An O atom (bonded to 3 In and 1 Ga; 2.63 Å from the defect) at interstitial H (charge -1; as H on metal; nearest metals Ga at 1.6 Å, Ga at 2.6 Å, In at 2.7 Å, Zn at 2.9 Å and Ga at 3.0 Å) in amorphous InGaZnO4 was studied in HSE06 on r²SCAN geometries (remark: such values missed their lab check; a learned potential made the glass; usually not the lowest form at this charge), where its quadrupole coupling C_Q of ¹⁷O equals -2.46 MHz.